With GGA-PBEsol, we obtain for Pt6Ga5Sn (P-62m) a shear modulus of 39 GPa and a Young's modulus of 109 GPa. Calculations on BiO2 (C2/c) with r2SCAN meta-GGA yield a shear modulus of 46 GPa and a Young's modulus of 115 GPa. Calculations on LaSiBO5 (P31, trigonal) with r2SCAN meta-GGA yield a shear modulus of 68 GPa and a Young's modulus of 178 GPa. With r2SCAN meta-GGA, we obtain for Nb7GaO12 (R3, rhombohedral) a shear modulus of 70 GPa and a Young's modulus of 184 GPa. Calculations on Ta9S5 (Aem2, orthorhombic) with r2SCAN meta-GGA yield a shear modulus of 77 GPa and a Young's modulus of 195 GPa. With r2SCAN meta-GGA, we obtain for Bi2AuRh (P-3m1, trigonal) a shear modulus of 24 GPa and a Young's modulus of 66 GPa. Calculations on SiTeS (Cc, monoclinic) with r2SCAN+rVV10 yield a shear modulus of 16 GPa and a Young's modulus of 40 GPa. With r2SCAN+rVV10, we obtain for Se16O31 (C2, monoclinic) a shear modulus of 15 GPa and a Young's modulus of 39 GPa.